Computed values

Sr2PdAl (space group R3m), (11-20) surface, 8.7 Å film / HSE03 / computed band gap: 0.00 eV